Simulation summary

We ran PBEsol+SOC on monoclinic NbP$_{3}$TaW in Cm, no. 8 and found that its calculated band-gap energy is 0.00 eV.